Ni5Pd (P4/mmm, no. 123), without spin polarization
functional: HSE06
calculated band gap: 0.00 eV

silver(II) hexafluoroantimonate (P-1, no. 2), (001) in-plane biaxial strain of +1.6%
functional: rVV10
calculated band gap: 0.00 eV

Cu5Zn4Al (P4/mmm)
functional: BEEF-vdW
calculated band gap: 0.00 eV

CdSnCl6 (R-3)
functional: DD-r²SCANH
calculated band gap: 4.32 eV